| Crystal | System | Method | Remark | Result |
|---|---|---|---|---|
| pristine TiN(100) | Si atom (bonded to H and 3 N, and to N of the surface) of intact adsorbed SiH(NMe2)3, coverage 0.86 per nm² | r2SCAN+rVV10 | - | Si–H bond length 1.66 angstrom; smallest bond length d(Si–N) 1.75 angstrom; maximum Si–N bond length 1.97 angstrom; adsorbate–substrate bond distance d(Si–N) 1.81 angstrom; vertical position with respect to the top non-H surface atom prior to adsorption 2.0 angstrom |
| Si(100)-(2×1) with the dangling bond of every dimer atom saturated by one Cl | Si atom (in SiH3; bonded to 3 H, and to Cl of the surface) of reacted Si2H6 (split into ClH3Si (with Cl from the slab, with no bond to the surface) and SiH3 (on Si)), coverage 0.85 per nm² | r2SCAN+rVV10 | other products may be lower | Si–H bond length 1.48 angstrom; adsorbate–substrate bond distance d(Si–Cl) 2.05 angstrom; vertical position with respect to the top non-H surface atom prior to adsorption 2.6 angstrom |
| clean NiSi(010) surface (indexed in Pnma with b as the shortest axis) | Si atom (bonded to 2 H and N, and to Ni of the surface) of intact adsorbed trisilylamine, coverage 0.89 per nm² | r2SCAN+rVV10 | the thin slab distorts; the surface is metastable, as it has a lower form; partly dissociated, with a bond stretched by over 18%; at best metastable, as a reacted form is lower | Si–H bond length 1.49 angstrom; Si–N bond length 1.90 angstrom; adsorbate–substrate bond distance d(Si–Ni) 2.28 angstrom; vertical position with respect to the top non-H surface atom prior to adsorption 2.0 angstrom |
| Si0.5Ge0.5(100)-(2×1):H with one H per dimer atom | surface Si atom (bonded to H, Si and Ge, and to Cl of the adsorbate; level with the adsorbate-free surface's top heavy atom) beside reacted GeCl4 (split into Cl3Ge (on Ge) and Cl (on Si)), coverage 0.82 per nm² | r2SCAN+rVV10 | one random arrangement of the alloy; other products may be lower | Si–H bond length 1.49 angstrom; length of the Si–Si bond 2.34 angstrom; Si–Ge bond length 2.40 angstrom; silicon–chlorine bond distance to the adsorbate 2.07 angstrom |
| bare Ru(0001) | Si atom (in SiH; bonded to H, and to 3 Ru of the surface) of reacted SiH2 (split into SiH (on Ru) and H (on Ru)), coverage 0.99 per nm² | r2SCAN+rVV10 | other products may be lower | Si–H bond length 1.49 angstrom; shortest Si–Ru bond length to the surface 2.36 angstrom; maximum bond length r_max(Si–Ru_surf) 2.37 angstrom; vertical position with respect to the top non-H surface atom prior to adsorption 1.7 angstrom |
| monoclinic ZrO2 | Zr-site Si neighboring H at an interstitial site, charge -1, C1 symmetry | HSE06 at r2SCAN's lattice | - | bond length r(Si–H) in the defect centre 1.407 angstrom |
| InGaZnO4 (amorphous, 6.9 surface OH per nm²) | Si atom (in H8NSi3; bonded to 2 H and N, and to O of the surface) of reacted trisilylamine (split into H8NSi3 (on O) and H (on Ga)), coverage 0.86 per nm² | r2SCAN+rVV10 | one small patch, and a learned potential made the glass; the surface is metastable, as it has a lower form; other products may be lower | Si–H bond length 1.49 angstrom; Si–N bond length 1.73 angstrom; adsorbate–substrate bond distance d(Si–O) 1.64 angstrom; vertical position with respect to the top non-H surface atom prior to adsorption 0.9 angstrom |
| (101) face of alpha-cristobalite SiO2 carrying 4.9 hydroxyls per square nanometre as single silanols | Si atom (in C2H6NSi; bonded to H, N and C, and to O of the surface) of the adsorbed product of the step O-SiH(NMe2)2* → O-SiH(NMeCH2)* + HNMe2 (earlier: SiH(NMe2)3 binds at O-H and loses NMe2 as HNMe2), coverage 0.61 per nm² | r2SCAN+rVV10 | the product may have lower forms | Si–H bond length 1.47 angstrom; Si–N bond length 1.72 angstrom; Si–C bond length 1.82 angstrom; adsorbate–substrate bond distance d(Si–O) 1.60 angstrom; vertical position with respect to the top non-H surface atom prior to adsorption 1.4 angstrom |
| Mo(110), with half a layer of O in threefold hollows (2×1) | Si atom (in C2H8NSi; bonded to 2 H and N, and to O of the surface) of reacted SiH3(NMe2) (split into C2H8NSi (on Mo and O) and H (on Mo)), coverage 0.89 per nm² | r2SCAN+rVV10 | other products may be lower | Si–H bond length 1.48 angstrom; Si–N bond length 1.76 angstrom; adsorbate–substrate bond distance d(Si–O) 1.65 angstrom; vertical position with respect to the top non-H surface atom prior to adsorption 1.8 angstrom |
| bare CoSi2(111), ending in a Si-Co-Si trilayer | surface Si atom (bonded to H, 3 Co and 3 Si, and to Si of the adsorbate; 0.1 Å below the adsorbate-free surface's top heavy atom) beside reacted SiH3Cl (split into SiH3 (on Co and Si) and Cl (on Co and Si)), coverage 0.91 per nm² | r2SCAN+rVV10 | other products may be lower | Si–H bond length 1.67 angstrom; smallest bond length d(Si–Co) 2.24 angstrom; maximum Si–Co bond length 2.28 angstrom; shortest Si–Si bond length 2.55 angstrom; longest Si–Si bond 2.60 angstrom; Si–Si(adsorbate) bond length 2.45 angstrom |
| bare C54-TiSi2(001) | Si atom (bonded to H, and to 2 Si and 2 Ti of the surface) of intact adsorbed Si2H6, coverage 0.64 per nm² | r2SCAN+rVV10 | the thin slab distorts; the surface is metastable, as it has a lower form; partly dissociated, with a bond stretched by over 18%; at best metastable, as a reacted form is lower | Si–H bond length 1.49 angstrom; shortest bond length Si-Si (to the surface) 2.36 Å; longest bond length Si-Si (to the surface) 2.39 Å; shortest Si–Ti bond length to the surface 2.90 angstrom; maximum bond length r_max(Si–Ti_surf) 2.92 angstrom; vertical position with respect to the top non-H surface atom prior to adsorption 1.8 angstrom |